Calculated properties

Calculations on AuHfN (R-3m) with r2SCAN yield a N(EF) including spin-orbit coupling of 0.016 per eV per atom.

With r2SCAN+rVV10, we obtain for LaPtTe (C2/m, monoclinic) a N(EF) including spin-orbit coupling of 0.04 per eV per atom.